At the PET-OMat-S (machine-learned potential) level, Sc₂RuZn₂ (I4/mmm) shows a G_VRH of 40.33 GPa, a VRH Young's modulus of 106.2 GPa, a C11 of 164.7 GPa, a C12 of 60.81 GPa, a C13 of 82.76 GPa and a C33 of 102.6 GPa.
According to PET-OMat-S (machine-learned potential), La₂PtAu (R3̄m) has a G_VRH of 18.66 GPa, a VRH Young's modulus of 50.76 GPa, a C11 of 83.30 GPa, a C12 of 46.18 GPa, a C13 of 51.63 GPa and a C33 of 78.87 GPa.
According to PET-OMAD-S (machine-learned potential), Y3Sc2GaN6 (Cmmm) has a G_VRH of 120.3 GPa, a VRH Young's modulus of 291.3 GPa, a Poisson's ratio νH in the Hill approximation of 0.211, a polycrystalline longitudinal sound velocity of 7.682 km s⁻¹, a transverse sound velocity vt of the polycrystalline aggregate of 4.650 km s⁻¹ and a Debye temperature ΘD from the average sound velocity of 656.0 K.
When ScAlO3 (perovskite, Pnma) is measured, the shear modulus is 140 GPa (isotropic aggregate), the longitudinal speed of sound is 10.08 km/s (isotropic aggregate) and the transverse speed of sound is 5.72 km/s (isotropic aggregate). According to MACE-MPA-0 (machine-learned potential), ScAlO3 (P21/m) has a G_VRH of 72.16 GPa, a VRH Young's modulus of 184.9 GPa, a Poisson's ratio νH in the Hill approximation of 0.281, a polycrystalline longitudinal sound velocity of 8.519 km s⁻¹, a transverse sound velocity vt of the polycrystalline aggregate of 4.699 km s⁻¹ and a Debye temperature ΘD from the average sound velocity of 677.4 K.
At the PET-MAD-S 1.6+D3(BJ) (machine-learned potential) level, FrRbAg₂Te₂ (P3̄m1) shows a G_VRH of 14.52 GPa, a VRH Young's modulus of 36.40 GPa, a C11 of 61.97 GPa, a C12 of 30.54 GPa, a C13 of 5.49 GPa and a C33 of 34.49 GPa.
According to GFN1-xTB (tight binding), Ga4PAs2Sb (I-4) has a G_VRH of 29.22 GPa, a VRH Young's modulus of 75.35 GPa, a C11 of 86.91 GPa, a C12 of 46.09 GPa, a C13 of 46.03 GPa and a C33 of 85.94 GPa.
According to PET-OMat-S (machine-learned potential), SiGe₁₃ (I4̄m2) has a G_VRH of 43.55 GPa, a VRH Young's modulus of 104.3 GPa, a C11 of 122.1 GPa, a C12 of 14.25 GPa, a C13 of 36.49 GPa and a C33 of 99.03 GPa.
At the PET-OMat-S (machine-learned potential) level, Mo₂RhPt (Pmmm) shows a G_VRH of 137.4 GPa, a VRH Young's modulus of 350.3 GPa, a Poisson's ratio νH in the Hill approximation of 0.274, a polycrystalline longitudinal sound velocity of 5.719 km s⁻¹, a transverse sound velocity vt of the polycrystalline aggregate of 3.190 km s⁻¹ and a Debye temperature ΘD from the average sound velocity of 428.2 K.
At the PET-OMAD-S (machine-learned potential) level, B2PAs (I-42d) shows a G_VRH of 118.0 GPa, a VRH Young's modulus of 278.4 GPa, a C11 of 267.7 GPa, a C12 of 81.82 GPa, a C13 of 84.42 GPa and a C33 of 266.4 GPa.
According to DFT (PBEsol), La₂O (P6₃mc) has a G_VRH of 15.26 GPa, a VRH Young's modulus of 41.60 GPa, a C11 of 89.55 GPa, a C12 of 41.72 GPa, a C13 of 30.42 GPa and a C33 of 74.67 GPa.
According to PET-MAD-S 1.6 (machine-learned potential), ordered Hf₀.₅Zr₀.₅N (P6₃/mmc) has a G_VRH of 158.2 GPa, a VRH Young's modulus of 381.8 GPa, a C11 of 418.8 GPa, a C12 of 106.3 GPa, a C13 of 121.9 GPa and a C33 of 411.6 GPa.
According to PET-MAD-S 1.6 (machine-learned potential), Al5Sn (Cmmm) has a G_VRH of 18.19 GPa, a VRH Young's modulus of 50.68 GPa, a Poisson's ratio νH in the Hill approximation of 0.393, a polycrystalline longitudinal sound velocity of 5.102 km s⁻¹, a transverse sound velocity vt of the polycrystalline aggregate of 2.143 km s⁻¹ and a Debye temperature ΘD from the average sound velocity of 276.8 K.
At the DFT (r2SCAN) level, wurtzite GeC shows a G_VRH of 161.7 GPa, a VRH Young's modulus of 376.9 GPa, a max. Γ phonon freq. (computed cell) of 767.2 cm-1, a mixing energy relative to Ge and C in the P63/mmc structure of 294.3 meV atom⁻¹, a Poisson's ratio νH in the Hill approximation of 0.165 and a polycrystalline longitudinal sound velocity of 8.273 km s⁻¹.
According to PET-MAD-S 1.6+D3(BJ) (machine-learned potential), ordered Mg₀.₁₂₅Cd₀.₅Hg₀.₃₇₅Se (P3m1) has a G_VRH of 15.12 GPa, a VRH Young's modulus of 41.19 GPa, a C11 of 70.99 GPa, a C12 of 41.32 GPa, a C13 of 35.92 GPa and a C33 of 79.41 GPa.
According to MACE-MPA-0 (machine-learned potential), LaZrCo₂Ga₂ (P3̄m1) has a G_VRH of 41.51 GPa, a VRH Young's modulus of 105.5 GPa, a C11 of 167.2 GPa, a C12 of 67.12 GPa, a C13 of 36.20 GPa and a C33 of 105.3 GPa.
At the DFT (PBEsol) level, InAl₂P₂N (Imm2) shows a G_VRH of 48.97 GPa, a VRH Young's modulus of 126.3 GPa, a Poisson's ratio νH in the Hill approximation of 0.289, a HV (empirical estimate) of 7.395 GPa and a polycrystalline longitudinal sound velocity of 6.659 km s⁻¹.
According to PET-OMAD-S (machine-learned potential), MgCu2Zn4 (I4/mmm) has a G_VRH of 29.84 GPa, a VRH Young's modulus of 81.05 GPa, a C11 of 130.5 GPa, a C12 of 98.42 GPa, a C13 of 51.89 GPa and a C33 of 190.0 GPa.
According to PET-OMat-S (machine-learned potential), BeHg₂S₃ (Imm2) has a G_VRH of 24.00 GPa, a VRH Young's modulus of 63.45 GPa, a Poisson's ratio νH in the Hill approximation of 0.322, a polycrystalline longitudinal sound velocity of 3.784 km s⁻¹, a transverse sound velocity vt of the polycrystalline aggregate of 1.939 km s⁻¹ and a Debye temperature ΘD from the average sound velocity of 230.9 K.
At the PET-OMat-S (machine-learned potential) level, BaCdAu₂Ga (I4̄m2) shows a G_VRH of 11.74 GPa, a VRH Young's modulus of 32.73 GPa, a C11 of 64.06 GPa, a C12 of 46.55 GPa, a C13 of 43.66 GPa and a C33 of 67.34 GPa.
At the PET-MAD-S 1.6 (machine-learned potential) level, ordered Ga₀.₅Al₀.₅P₀.₇₅Sb₀.₂₅ (Amm2) shows a G_VRH of 39.65 GPa, a VRH Young's modulus of 99.84 GPa, a Poisson's ratio νH in the Hill approximation of 0.259, a HV (empirical estimate) of 5.987 GPa, a polycrystalline longitudinal sound velocity of 5.683 km s⁻¹ and a transverse sound velocity vt of the polycrystalline aggregate of 3.241 km s⁻¹.
According to SevenNet-0+D3(BJ) (machine-learned potential), LaHfSbO6 (P312) has a G_VRH of 52.67 GPa, a VRH Young's modulus of 139.4 GPa, a C11 of 241.9 GPa, a C12 of 124.1 GPa, a C13 of 92.41 GPa and a C33 of 142.6 GPa.
At the DFT (PBEsol) level, Ca5SSe4 (Immm) shows a G_VRH of 36.08 GPa, a VRH Young's modulus of 88.47 GPa, a Poisson's ratio νH in the Hill approximation of 0.226, a polycrystalline longitudinal sound velocity of 5.255 km s⁻¹ and a transverse sound velocity vt of the polycrystalline aggregate of 3.126 km s⁻¹.
According to DFT (LDA), BaGa₂Te₄ (P4/nbm) has a G_VRH of 15.15 GPa, a VRH Young's modulus of 38.49 GPa, a C11 of 43.60 GPa, a C12 of 17.65 GPa, a C13 of 16.91 GPa and a C33 of 63.93 GPa.
According to MACE-MPA-0 (machine-learned potential), CaNbO₃ (R3c) has a G_VRH of 65.85 GPa, a VRH Young's modulus of 175.5 GPa, a C11 of 281.9 GPa, a C12 of 146.6 GPa, a C13 of 135.6 GPa and a C33 of 200.7 GPa.